Simulation summary

* V_N defect in the interface region of Al2O3 on GaN(0001), 6.1 Å into GaN from interface 2, N-polarity (000-1) face of GaN touching Al2O3, 4 bonds to Ga: TASK (remark: one site in one model; shallow levels aren't counted) q(E_F = E_VBM), GaN 3 e, q(E_F = E_CBM), GaN -1 e
* Ga dangling bond (backed by three N) with added H near the interface of SiO2 on the polar faces of GaN, depth 0.7 Å in the GaN, Ga-polar (0001) face against SiO2, interface 1: TASK (remark: one site in one model; shallow levels aren't counted; a lower structure may be missing; the passivant doesn't stay bonded at the defect; the defect moves or rebonds away from this site; its depth differs with its charge) q(E_F = E_VBM), GaN 2 e, q(E_F = E_CBM), GaN 0.00 e
* an N dangling bond (backed by two Si) near the interface of Si3N4 on the polar faces of GaN, 3.3 Å into the amorphous Si3N4 from interface 1, the Ga face, (0001), of GaN against Si3N4: r²SCAN (remark: one site in one model; shallow levels aren't counted; the defect moves or rebonds away from this site) q(E_F = E_VBM), GaN 0.00 e, q(E_F = E_CBM), GaN -1 e